LuNiBC (P4/nmm): calculated and measured properties

Band gap: calculated: PBEsol 0.00 eV; PBE 0.00 eV; r2SCAN+rVV10 0.00 eV; r2SCAN 0.00 eV; LDA 0.00 eV | experiment: 0 eV (a metal, no gap)